## Li₂UN₂ (P3̄m1, no. 164)
GGA-PBEsol results
magnetic moment: 0.34 μB/atom

## Ta₄CoIr₃Ge₄ (Pm, no. 6)
r²SCAN results
average volume per atom: 15.1 A^3/atom

## Cs₂PdS₂(100) surface (Cmc2₁, no. 36), t_film = 7.4 Å
r²SCAN+D3(BJ) results
ionisation energy: 2.71 eV

## Ir6CoGa5 (Immm), neutral Ir vacancy (8-fold site), 24-atom cell
GGA-PBEsol results
average displacement of first-nearest-neighbor atoms away from the defect site: -0.171 angstrom
greatest distance moved by any host atom: 0.281 angstrom

## MgPb3Sn2Se6 (P3m1)
MS1 results
calculated electronic gap between occupied and empty levels: 0.109 eV

## La₃Pd₃Ge, film, in (010) orientation,, about 9 Å thick, orientation given in the ordered crystal's axes, with lutetium in place of the outermost lanthanum
HSE results
calculated Eg: 0.00 eV

## HfGa₂(100) surface (Cmmm, no. 65), t_film = 7.9 Å
r²SCAN results
average distance from each atom to its closest neighbor: 2.754 angstrom
film thickness measured between the outermost atomic centers: 6.405 angstrom
closest atom–atom distance: 2.706 angstrom

## TiZn₆(0001) surface (R3̄m, no. 166), t_film = 6.9 Å
HSE results
density of states N(E) averaged over approximately EF ± 0.2 eV: 0.469 states/eV per atom

## RbPbTlBr₆ (P312, no. 149)
PET-OMAD-S (machine-learned potential) results
remark: without LO-TO splitting
highest-frequency Γ mode without LO–TO splitting: 144 cm-1

## filled skutterudite CeRu₄P₁₂
HSE results
calculated widest band gap in the vicinity of the Fermi level: 0.918 eV
calculated electronic gap between occupied and empty levels: 0.918 eV
measured: band gap = 0.09 eV (filled skutterudite, resistivity)

## Ba3Sr3ZrO8 (C2/m)
r²SCAN results
average distance from Sr to its 6 nearest neighbors: 2.630 angstrom
average distance from Ba to its 6 nearest neighbors: 2.671 angstrom

## BaPtPdAl₂(110) surface (Cmme, no. 67), t_film = 8.9 Å
HSE results
WF: 3.19 eV